Formula  Space group  Case  Functional  Remark  e²qQ/h (⁹¹Zr) [MHz]
monoclinic ZrO2  No. 14  zirconium-site molybdenum, charge +1, spin 1/2, about C1 symmetry, nucleus: Zr with 7 O at 2.05 to 2.27 Å, 3.43 Å from the atom with the most spin  r²SCAN on HSE06 geometries  not checked against measurements  -26.5